First-principles data

1. overall reaction Ni(CH2CHCH2)2(g) + 12 H2O(g) → Ni(s) + 6 CO2(g) + 17 H2(g): RPBE//rev-vdW-DF2 (remark: this method missed its lab check, putting depositions too far uphill) ΔE_rxn (electronic) 4.36 eV, reaction free energy at 200 °C with each gas at 1 bar -3.50 eV, reaction free energy at 300 °C with each gas at 1 bar -4.53 eV, reaction free energy at 400 °C with each gas at 1 bar -5.60 eV
2. reaction Ti(C6H6)2(g) + 4 SiH3Cl(g) → TiSi2(s) + C6H6(g) + 2 SiCl2(g) + 3 C2H2(g) + 6 H2(g): RPBE//rev-vdW-DF2 (remark: this method missed its lab check, putting depositions too far uphill) ΔE_rxn (electronic) 7.16 eV, reaction free energy at 200 °C with each gas at 1 bar 2.07 eV, reaction free energy at 300 °C with each gas at 1 bar 1.12 eV, reaction free energy at 400 °C with each gas at 1 bar 0.16 eV
3. overall reaction RuO4(g) + (4/3) SiH4(g) → Ru(s) + (4/3) SiO(g) + (8/3) H2O(g): rev-vdW-DF2 (remark: this method missed its lab check, putting depositions too far uphill) ΔE_rxn (electronic) -4.66 eV, reaction free energy at 200 °C with each gas at 1 bar -5.57 eV, reaction free energy at 300 °C with each gas at 1 bar -5.84 eV, reaction free energy at 400 °C with each gas at 1 bar -6.10 eV
4. the reaction Ir(acac)(CO)2(g) + 3/2 N2H4(g) → Ir(s) + 3 HCN(g) + 4 CO(g) + 5 H2(g), acac: acetylacetonate: RPBE//rev-vdW-DF2 (remark: this method missed its lab check, putting depositions too far uphill) ΔE_rxn (electronic) 7.08 eV, reaction free energy at 200 °C with each gas at 1 bar -0.84 eV, reaction free energy at 300 °C with each gas at 1 bar -2.17 eV, reaction free energy at 400 °C with each gas at 1 bar -3.51 eV
5. reaction HfI4(g) + 1/2 H2(g) + NH3(g) → HfN(s) + 4 HI(g): rev-vdW-DF2 (remark: this method missed its lab check, putting depositions too far uphill) ΔE_rxn (electronic) 2.11 eV, reaction free energy at 200 °C with each gas at 1 bar 0.88 eV, reaction free energy at 300 °C with each gas at 1 bar 0.71 eV, reaction free energy at 400 °C with each gas at 1 bar 0.54 eV
6. the reaction CoCp2(g) + 2 SiH4(g) → CoSi2(s) + 2 CpH(g) + 3 H2(g): rev-vdW-DF2 (remark: this method missed its lab check, putting depositions too far uphill) ΔE_rxn (electronic) -2.17 eV, reaction free energy at 200 °C with each gas at 1 bar -3.16 eV, reaction free energy at 300 °C with each gas at 1 bar -3.38 eV, reaction free energy at 400 °C with each gas at 1 bar -3.59 eV
7. the reaction CoCp(CO)2(g) + 6 H2O2(g) → Co(s) + 7 CO2(g) + 17/2 H2(g): optB88-vdW//rev-vdW-DF2 (remark: this method missed its lab check, putting depositions too far uphill) ΔE_rxn (electronic) -16.83 eV, reaction free energy at 200 °C with each gas at 1 bar -22.97 eV, reaction free energy at 300 °C with each gas at 1 bar -23.93 eV, reaction free energy at 400 °C with each gas at 1 bar -24.89 eV
8. reaction 5 MoCl4(g) + 29/3 SiH3N(CH3)2(g) → Mo5Si3(s) + 20/3 SiHCl3(g) + 29/3 CH3NCH2(g) + 16 H2(g): rev-vdW-DF2 (remark: this method missed its lab check, putting depositions too far uphill) ΔE_rxn (electronic) -3.08 eV, reaction free energy at 200 °C with each gas at 1 bar -14.70 eV, reaction free energy at 300 °C with each gas at 1 bar -16.69 eV, reaction free energy at 400 °C with each gas at 1 bar -18.71 eV
9. overall reaction Rh(CH2CHCH2)3(g) + (3/4) (CH3)3CNH2(g) → Rh(s) + (45/16) CH3C(CH2)CH3(g) + (3/4) HCN(g): r2SCAN+rVV10//rev-vdW-DF2 (remark: this method missed its lab check, putting depositions too far uphill) ΔE_rxn (electronic) -0.59 eV, reaction free energy at 200 °C with each gas at 1 bar -2.27 eV, reaction free energy at 300 °C with each gas at 1 bar -2.59 eV, reaction free energy at 400 °C with each gas at 1 bar -2.91 eV
10. reaction 3 Al(CH3CH(CH2)CH3)3(g) + Ni(EtCp)2(g) → NiAl3(s) + 2 cyclo[C(CHCH3)CHCHCHCH](g) + 9 CH3C(CH2)CH3(g) + 11/2 H2(g): RPBE//rev-vdW-DF2 (remark: this method missed its lab check, putting depositions too far uphill) ΔE_rxn (electronic) 3.60 eV, reaction free energy at 200 °C with each gas at 1 bar -6.69 eV, reaction free energy at 300 °C with each gas at 1 bar -8.51 eV, reaction free energy at 400 °C with each gas at 1 bar -10.33 eV
11. reaction 3 Al(CH3CH(CH2)CH3)3(g) + Ni(CH2CHCH2)Cp(g) → NiAl(s) + Al(CH3CH(CH2)CH3)2Cp(g) + Al(CH3CH(CH2)CH3)2(CH2CHCH2)(g) + 5 CH3C(CH2)CH3(g) + 5/2 H2(g): r2SCAN+rVV10//rev-vdW-DF2 (remark: this method missed its lab check, putting depositions too far uphill) ΔE_rxn (electronic) 1.67 eV, reaction free energy at 200 °C with each gas at 1 bar -2.92 eV, reaction free energy at 300 °C with each gas at 1 bar -3.73 eV, reaction free energy at 400 °C with each gas at 1 bar -4.55 eV
12. reaction 2 NiCp(NO)(g) + 5 [Al(CH3)2Cl]2(g) + 25/2 H2(g) → Ni2Al3(s) + 2 AlCp(g) + 5 Al(CH3)Cl2(g) + 15 CH4(g) + 2 NH3(g) + 2 H2O(g): r2SCAN+rVV10//rev-vdW-DF2 (remark: this method missed its lab check, putting depositions too far uphill) ΔE_rxn (electronic) -11.24 eV, reaction free energy at 200 °C with each gas at 1 bar -13.73 eV, reaction free energy at 300 °C with each gas at 1 bar -14.60 eV, reaction free energy at 400 °C with each gas at 1 bar -15.39 eV
13. reaction Sc(Me-amd)3(g) + SiH3Cl(g) → ScSi(s) + 3 C2H4(g) + 6 HCN(g) + 11/2 H2(g) + HCl(g), Me-amd: N,N'-dimethylacetamidinate: r2SCAN+rVV10//rev-vdW-DF2 (remark: this method missed its lab check, putting depositions too far uphill) ΔE_rxn (electronic) 16.61 eV, reaction free energy at 200 °C with each gas at 1 bar 5.80 eV, reaction free energy at 300 °C with each gas at 1 bar 3.91 eV, reaction free energy at 400 °C with each gas at 1 bar 2.01 eV
14. the reaction Hf(CH3O)(MeCp)2(CH3)(g) + 1/3 Si3H8(g) → HfSi(s) + 2 cyclo[C(CH2)CHCHCHCH](g) + HCHO(g) + 7/3 H2(g) + CH4(g): RPBE//rev-vdW-DF2 (remark: this method missed its lab check, putting depositions too far uphill) ΔE_rxn (electronic) 3.92 eV, reaction free energy at 200 °C with each gas at 1 bar 0.26 eV, reaction free energy at 300 °C with each gas at 1 bar -0.39 eV, reaction free energy at 400 °C with each gas at 1 bar -1.04 eV
15. the reaction MoO2(acac)2(g) + 3 Si2H6(g) → Mo(s) + 2 CH2CCHCCH(g) + 6 SiO(g) + 12 H2(g), acac: acetylacetonate: RPBE//rev-vdW-DF2 (remark: this method missed its lab check, putting depositions too far uphill) ΔE_rxn (electronic) 14.81 eV, reaction free energy at 200 °C with each gas at 1 bar 2.92 eV, reaction free energy at 300 °C with each gas at 1 bar 0.76 eV, reaction free energy at 400 °C with each gas at 1 bar -1.40 eV
16. reaction 7 Ti5Si3(s) + SiH3N(CH3)2(g) → 11/2 Ti5Si4(s) + 9/2 TiH2(s) + 2 TiC(s) + TiN(s): rev-vdW-DF2 (remark: not checked against measurements) ΔE_rxn (electronic) -9.80 eV, reaction free energy at 200 °C with each gas at 1 bar -8.61 eV, reaction free energy at 300 °C with each gas at 1 bar -8.28 eV, reaction free energy at 400 °C with each gas at 1 bar -7.93 eV
17. the reaction Mo(C6H6)2(g) + 2 SiH2I2(g) → MoSi2(s) + 6 C2H2(g) + 2 H2(g) + 4 I(g): RPBE//rev-vdW-DF2 (remark: this method missed its lab check, putting depositions too far uphill) ΔE_rxn (electronic) 16.58 eV, reaction free energy at 200 °C with each gas at 1 bar 9.98 eV, reaction free energy at 300 °C with each gas at 1 bar 8.72 eV, reaction free energy at 400 °C with each gas at 1 bar 7.45 eV
18. the reaction WOCl4(g) + 1/2 CH3CH(CH3)OH(g) → W(s) + 3/2 CO(g) + 4 HCl(g): r2SCAN+rVV10//rev-vdW-DF2 (remark: this method missed its lab check, putting depositions too far uphill) ΔE_rxn (electronic) 4.63 eV, reaction free energy at 200 °C with each gas at 1 bar 1.48 eV, reaction free energy at 300 °C with each gas at 1 bar 0.92 eV, reaction free energy at 400 °C with each gas at 1 bar 0.36 eV
19. reaction 5 Ti(CH3)2Cp2(g) + 9 SiH2I2(g) → Ti5Si3(s) + 10 CpH(g) + 6 SiHI3(g) + 5 C2H4(g) + 6 H2(g): r2SCAN+rVV10//rev-vdW-DF2 (remark: this method missed its lab check, putting depositions too far uphill) ΔE_rxn (electronic) 9.84 eV, reaction free energy at 200 °C with each gas at 1 bar 0.55 eV, reaction free energy at 300 °C with each gas at 1 bar -1.23 eV, reaction free energy at 400 °C with each gas at 1 bar -2.98 eV
20. reaction Ti(CH3)2Cp2(g) + 10 SiH2Cl2(g) → TiSi(s) + CpH(g) + 2 SiHCl3(g) + 7 SiCl2(g) + 7 CH4(g): optB88-vdW//rev-vdW-DF2 (remark: this method missed its lab check, putting depositions too far uphill) ΔE_rxn (electronic) 2.81 eV, reaction free energy at 200 °C with each gas at 1 bar -0.79 eV, reaction free energy at 300 °C with each gas at 1 bar -1.67 eV, reaction free energy at 400 °C with each gas at 1 bar -2.52 eV
21. reaction Pt(acac)2(g) + 6/5 (CH3)2NNH2(g) → Pt(s) + 6/5 CH3NCH2(g) + 12/5 C2H2(g) + 6/5 HCN(g) + 4 CO(g) + 29/5 H2(g), acac: acetylacetonate: r2SCAN+rVV10//rev-vdW-DF2 (remark: this method missed its lab check, putting depositions too far uphill) ΔE_rxn (electronic) 14.31 eV, reaction free energy at 200 °C with each gas at 1 bar 3.72 eV, reaction free energy at 300 °C with each gas at 1 bar 1.91 eV, reaction free energy at 400 °C with each gas at 1 bar 0.08 eV
22. reaction Cu(hfac)(vtms)(g) + 1/2 chd(g) → Cu(s) + Hhfac(g) + vtms(g) + 1/2 C6H6(g), Hhfac: hexafluoroacetylacetone (enol), chd: 1,3-cyclohexadiene, hfac: hexafluoroacetylacetonate, vtms: vinyltrimethylsilane, SiC5H12: r2SCAN+rVV10//rev-vdW-DF2 (remark: this method missed its lab check, putting depositions too far uphill) ΔE_rxn (electronic) -0.06 eV, reaction free energy at 200 °C with each gas at 1 bar -0.94 eV, reaction free energy at 300 °C with each gas at 1 bar -1.11 eV, reaction free energy at 400 °C with each gas at 1 bar -1.28 eV
23. reaction RuCp2(g) + 5/2 AlH(CH3)2(g) → RuAl(s) + 3/2 Al(CH3)3(g) + 7/2 CH3CCH(g): optB88-vdW//rev-vdW-DF2 (remark: this method missed its lab check, putting depositions too far uphill) ΔE_rxn (electronic) 2.14 eV, reaction free energy at 200 °C with each gas at 1 bar 0.75 eV, reaction free energy at 300 °C with each gas at 1 bar 0.45 eV, reaction free energy at 400 °C with each gas at 1 bar 0.14 eV